Simulation summary

DD-RSH-CAM predicts that the point defect K_Si in zircon-type hafnium silicate has a (3+/2+) level relative to the valence band maximum of 2.07 eV, a (3+/2+) level's depth below the conduction band minimum of 6.83 eV, a (2+/+) level relative to the valence band maximum of 2.42 eV, a (2+/+) level's depth below the conduction band minimum of 6.47 eV, a (+/0) level relative to the valence band maximum of 3.23 eV and a (+/0) level's depth below the conduction band minimum of 5.66 eV. r²SCAN with HSE06 band edges predicts that the point defect Be_Nb in ζ-niobium pentoxide (remark: the host's gap is unsure; the carriers probably lie mostly on the host's atoms) has a (+/0) level relative to the valence band maximum of 1.43 eV and a (+/0) level's depth below the conduction band minimum of 2.63 eV.